First-principles data

[r2SCAN+rVV10] polar Pca2_1 Hf0.5Zr0.5O2(001) slab between two VN(110) electrodes held at the same potential, 8 cation planes thick, ordered alloy, rock-salt VN strained to fit the film, single domain, polarization counted from cubic fluorite (remark: not checked against measurements; the electrode is strained by up to 6.4%; an electrode reconstructed; an interface reacted): out-of-plane zero-field polarization of the structure at the film center, relative to cubic fluorite = 52.4 μC/cm2, electric displacement D at the film center = 51.6 μC/cm2, out-of-plane strain at the film center relative to bulk with the same in-plane lattice parameters = -0.1 %
[r2SCAN+rVV10] short-circuited V(110)/HfO2(001)/V(110) capacitor with a polar Pca2_1 film, 8 cation layers thick, bcc V strained to match the film, single domain with abrupt interfaces, polarization relative to cubic fluorite (remark: not checked against measurements): out-of-plane zero-field polarization of the structure at the film center, relative to cubic fluorite = 52.1 μC/cm2, electric displacement D at the film center = 51.1 μC/cm2, out-of-plane strain at the film center relative to bulk with the same in-plane lattice parameters = 0.1 %, mean bulk cation–anion polar displacement along the out-of-plane direction = 0.29 Å